NbSi<sub>2</sub> in P6<sub>2</sub>22, cadmium interstitial migration by r²SCAN → m_Cd, lowest-energy state 0 μB, ground-state relaxation volume 26.1 Å³, minimum Cd-Si distance in the ground state 2.53 Å, minimum Cd-Nb distance in the ground state 2.72 Å